Compound, Case, Functional, Remark, Result
amorphous In-Ga-Zn oxide (In:Ga:Zn = 3:1:1), "In atom (bonded to 5 O; 3.35 Å from the defect) at an O vacancy (charge 0; the missing O was bonded to 2 In and 1 Ga; nearest metals In at 1.4 Å, Ga at 1.8 Å, In at 2.9 Å, In at 3.3 Å and Zn at 3.5 Å)", r2SCAN meta-GGA, "such values missed their lab check, which had only other elements; a learned potential made the glass; includes a lasting rearrangement of the glass", ¹¹⁵In NQCC (C_Q) 135 MHz; asymmetry ηQ of the quadrupole coupling tensor 0.81
amorphous phase of In-Ga-Zn-O with 1:1:2 cation stoichiometry, "In atom (bonded to 4 O and 1 H; to 5 O without the defect; 2.21 Å from the defect) at an O vacancy holding two H (charge +2; as one H on metal and a hydroxyl; the missing O was bonded to 1 In, 1 Ga and 2 Zn; nearest metals Zn at 2.0 Å, Zn at 2.0 Å, In at 2.2 Å, Ga at 2.4 Å and Zn at 3.4 Å)", HSE06 on r²SCAN geometries, "such values missed their lab check, which had only other elements; a learned potential made the glass", ¹¹⁵In NQCC (C_Q) 249 MHz
amorphous In-Zn-O with In:Zn = 1:2, "In atom (bonded to 5 O; 2.57 Å from the defect) at interstitial H (charge +1; as a hydroxyl; nearest metals In at 2.5 Å, In at 2.5 Å, In at 2.6 Å, In at 2.7 Å and In at 3.5 Å)", LAK on r²SCAN geometries, "such values missed their lab check, which had only other elements; a learned potential made the glass; includes a lasting rearrangement of the glass; the sign means little, as η is near 1", ¹¹⁵In NQCC (C_Q) -196 MHz
amorphous In-Ga oxide (In:Ga = 2:1), "In atom (bonded to 5 O; 3.61 Å from the defect) at an O vacancy holding one H (charge -1; as H on metal; the missing O was bonded to 2 In and 1 Ga; nearest metals Ga at 1.9 Å, In at 2.2 Å, In at 2.3 Å, In at 3.0 Å and In at 3.6 Å)", r2SCAN meta-GGA, "such values missed their lab check, which had only other elements; a learned potential made the glass; it may ionize in a larger cell; metals trap two of the electrons, and in HSE06 such forms are almost never as stable as charge +1; includes a lasting rearrangement of the glass", ¹¹⁵In NQCC (C_Q) -158 MHz; asymmetry ηQ of the quadrupole coupling tensor 0.87
amorphous-phase In2O3, "In atom (bonded to 6 O at 2.05 to 2.38 Å), melt-quench model no. 6, without defects", HSE06 on r²SCAN geometries, "such values missed their lab check, which had only other elements; a learned potential made the glass", ¹¹⁵In NQCC (C_Q) -266 MHz
amorphous In-Ga-O with In:Ga = 1:2, "In atom (bonded to 6 O; 3.31 Å from the defect) at interstitial H (charge -1; as H on metal; nearest metals Ga at 1.7 Å, In at 1.9 Å, Ga at 3.0 Å, Ga at 3.3 Å and In at 3.3 Å)", HSE06 on r²SCAN geometries, "such values missed their lab check, which had only other elements; a learned potential made the glass; usually not the lowest form at this charge", ¹¹⁵In NQCC (C_Q) -315 MHz
amorphous phase of In-Ga-Zn-O with 3:2:1 cation stoichiometry, "In atom (with a share of the trapped electrons; neighbours O at 2.17, 2.19, 2.26, 2.29 and 2.35 Å; nearest metal In at 2.95 Å; 2.68 Å from the defect) at interstitial H (charge -1; as a hydroxyl; nearest metals Ga at 2.4 Å, Ga at 2.5 Å, Zn at 2.5 Å, In at 2.7 Å and In at 2.7 Å)", r2SCAN meta-GGA, "such values missed their lab check, which had only other elements; a learned potential made the glass; it may ionize in a larger cell; metals trap two of the electrons, and in HSE06 such forms are almost never as stable as charge +1", ¹¹⁵In NQCC (C_Q) 142 MHz; asymmetry ηQ of the quadrupole coupling tensor 0.16
amorphous In-Ga-O with In:Ga = 3:1, "In atom (bonded to 7 O; 3.30 Å from the defect) at interstitial H (charge -1; as H on metal; nearest metals In at 1.7 Å, In at 2.0 Å, In at 3.0 Å, In at 3.3 Å and In at 3.4 Å)", HSE06 on r²SCAN geometries, "such values missed their lab check, which had only other elements; a learned potential made the glass; usually not the lowest form at this charge", ¹¹⁵In NQCC (C_Q) -185 MHz
amorphous phase of In-Ga-Zn-O with 10:1:1 cation stoichiometry, "In atom (bonded to 6 O; 3.86 Å from the defect) at interstitial H (charge +1; as a hydroxyl; nearest metals Zn at 2.5 Å, In at 2.8 Å, In at 2.9 Å, In at 2.9 Å and In at 3.0 Å)", r2SCAN meta-GGA, "such values missed their lab check, which had only other elements; a learned potential made the glass", ¹¹⁵In NQCC (C_Q) -260 MHz; asymmetry ηQ of the quadrupole coupling tensor 0.76
amorphous In-Zn oxide (In:Zn = 1:1), "In atom (bonded to 5 O at 2.03 to 2.18 Å), defect-free, quenched sample 5", HSE06 on r²SCAN geometries, "such values missed their lab check, which had only other elements; a learned potential made the glass", ¹¹⁵In NQCC (C_Q) -166 MHz
amorphous In-Zn-O with In:Zn = 2:1, "In atom (with a share of the trapped electrons; neighbours O at 2.14, 2.19, 2.24 and 2.38 Å; nearest metal Zn at 2.84 Å; 1.81 Å from the defect) at an O vacancy holding one H (charge -1; as H on metal; the missing O was bonded to 2 In and 2 Zn; nearest metals Zn at 1.8 Å, In at 1.8 Å, Zn at 2.3 Å, In at 2.3 Å and Zn at 3.3 Å)", HSE06 on r²SCAN geometries, "such values missed their lab check, which had only other elements; a learned potential made the glass; the structure isn't a minimum in HSE06; it may ionize in a larger cell; metals trap two of the electrons, and in HSE06 such forms are almost never as stable as charge +1", ¹¹⁵In NQCC (C_Q) 305 MHz; asymmetry ηQ of the quadrupole coupling tensor 0.33
amorphous In-Zn-O with In:Zn = 5:1, "In atom (bonded to 6 O; 3.79 Å from the defect) at an O vacancy holding two H (charge 0; as two H on metals; the missing O was bonded to 2 In and 1 Zn; nearest metals Zn at 1.9 Å, In at 2.2 Å, In at 2.4 Å, Zn at 3.2 Å and In at 3.4 Å)", LAK on r²SCAN geometries, "such values missed their lab check, which had only other elements; a learned potential made the glass; the structure isn't a minimum in HSE06", ¹¹⁵In NQCC (C_Q) 209 MHz
amorphous In-Ga-O with In:Ga = 1:1, "In atom (bonded to 5 O; 2.70 Å from the defect) at interstitial H (charge -1; as a hydroxyl; nearest metals Ga at 2.4 Å, In at 2.7 Å, In at 2.8 Å, Ga at 3.0 Å and Ga at 3.1 Å)", HSE06 on r²SCAN geometries, "such values missed their lab check, which had only other elements; a learned potential made the glass; it may ionize in a larger cell; metals trap two of the electrons, and in HSE06 such forms are almost never as stable as charge +1", ¹¹⁵In NQCC (C_Q) 269 MHz
amorphous phase of In-Ga-Zn-O with 2:1:3 cation stoichiometry, "In atom (bonded to 5 O; to 6 O without the defect; 2.48 Å from the defect) at an O vacancy holding one H (charge +1; as H on metal; the missing O was bonded to 2 In, 1 Ga and 1 Zn; nearest metals Ga at 1.7 Å, In at 2.2 Å, In at 2.5 Å, Zn at 2.5 Å and Ga at 3.2 Å)", HSE06 on r²SCAN geometries, "such values missed their lab check, which had only other elements; a learned potential made the glass", ¹¹⁵In NQCC (C_Q) 256 MHz
amorphous In-Ga-O with In:Ga = 1:5, "In atom (with a share of the trapped electrons; neighbours O at 2.14, 2.31, 2.38, 2.38 and 2.39 Å; nearest metal Ga at 2.66 Å; 1.99 Å from the defect) at an O vacancy (charge 0; the missing O was bonded to 1 In and 2 Ga; nearest metals Ga at 1.4 Å, In at 2.0 Å, Ga at 2.7 Å, Ga at 2.9 Å and Ga at 3.3 Å)", r2SCAN meta-GGA, "such values missed their lab check, which had only other elements; a learned potential made the glass", ¹¹⁵In NQCC (C_Q) -395 MHz; asymmetry ηQ of the quadrupole coupling tensor 0.20
amorphous phase of In-Ga-Zn-O with 1:4:1 cation stoichiometry, "In atom (bonded to 5 O at 2.09 to 2.16 Å), melt-quench model no. 8, without defects", r2SCAN meta-GGA, "such values missed their lab check, which had only other elements; a learned potential made the glass", ¹¹⁵In NQCC (C_Q) 120 MHz; asymmetry ηQ of the quadrupole coupling tensor 0.62
amorphous phase of In-Ga-Zn-O with 1:2:1 cation stoichiometry, "In atom (bonded to 5 O; 3.64 Å from the defect) at an O vacancy (charge +2; the missing O was bonded to 2 In and 1 Ga; nearest metals Ga at 2.4 Å, In at 2.4 Å, In at 2.4 Å, Zn at 3.0 Å and In at 3.6 Å)", LAK on r²SCAN geometries, "such values missed their lab check, which had only other elements; a learned potential made the glass", ¹¹⁵In NQCC (C_Q) -181 MHz
amorphous phase of In-Ga-Zn-O with 4:1:1 cation stoichiometry, "In atom (bonded to 6 O at 2.12 to 2.28 Å) (the higher in coupling of 2 such), melt-quench model no. 6, without defects", r2SCAN meta-GGA, "such values missed their lab check, which had only other elements; a learned potential made the glass", ¹¹⁵In NQCC (C_Q) 170 MHz; asymmetry ηQ of the quadrupole coupling tensor 0.78
amorphous In-Ga-Zn oxide (In:Ga:Zn = 2:3:1), "In atom (bonded to 4 O; to 5 O without the defect; 2.80 Å from the defect) at an O vacancy (charge 0; the missing O was bonded to 3 In and 1 Ga; nearest metals In at 1.7 Å, In at 2.3 Å, Ga at 2.5 Å, Ga at 2.8 Å and In at 2.8 Å)", HSE06 on r²SCAN geometries, "such values missed their lab check, which had only other elements; a learned potential made the glass", ¹¹⁵In NQCC (C_Q) -192 MHz
amorphous In-Zn-O with In:Zn = 1:3, "In atom (bonded to 4 O; 3.84 Å from the defect) at an O vacancy (charge +2; the missing O was bonded to 4 Zn; nearest metals Zn at 1.8 Å, Zn at 1.9 Å, Zn at 2.0 Å, Zn at 2.1 Å and Zn at 3.0 Å)", LAK on r²SCAN geometries, "such values missed their lab check, which had only other elements; a learned potential made the glass", ¹¹⁵In NQCC (C_Q) 198 MHz
amorphous In-Zn-O with In:Zn = 1:5, "In atom (bonded to 6 O at 2.09 to 2.31 Å), melt-quench model no. 5, without defects", HSE06 on r²SCAN geometries, "such values missed their lab check, which had only other elements; a learned potential made the glass", ¹¹⁵In NQCC (C_Q) 203 MHz
amorphous In-Ga-Zn oxide (In:Ga:Zn = 4:2:3), "In atom (bonded to 6 O; 2.52 Å from the defect) at an O vacancy with one H 2.2 Å away (charge -1; as H on metal; the missing O was bonded to 2 In and 2 Ga; the metals nearest to the vacant site are In at 1.5 Å, Zn at 1.7 Å, In at 2.3 Å, Ga at 2.8 Å and Ga at 3.7 Å)", r2SCAN meta-GGA, "such values missed their lab check, which had only other elements; a learned potential made the glass; metals trap two of the electrons, and in HSE06 such forms are almost never as stable as charge +1", ¹¹⁵In NQCC (C_Q) -139 MHz; asymmetry ηQ of the quadrupole coupling tensor 0.39
amorphous phase of In-Ga-Zn-O with 2:1:2 cation stoichiometry, "In atom (bonded to 5 O at 2.02 to 2.42 Å), melt-quench model no. 7, without defects", r2SCAN meta-GGA, "such values missed their lab check, which had only other elements; a learned potential made the glass", ¹¹⁵In NQCC (C_Q) 316 MHz; asymmetry ηQ of the quadrupole coupling tensor 0.67
a-InGaZnO4 cooled at a rate of 3 × 10¹² K/s, "In atom (with a share of the trapped electrons; neighbours O at 2.22, 2.22, 2.25, 2.50 and 2.58 Å; nearest metal In at 2.86 Å; 1.9 Å from the defect) at an O vacancy (charge 0; the missing O was bonded to 2 In and 2 Zn; nearest metals In at 1.9 Å, In at 1.9 Å, Zn at 2.2 Å, Zn at 2.3 Å and Ga at 3.4 Å)", LAK on r²SCAN geometries, "such values missed their lab check, which had only other elements; a learned potential made the glass; the sign means little, as η is near 1", ¹¹⁵In NQCC (C_Q) -297 MHz; asymmetry ηQ of the quadrupole coupling tensor 0.93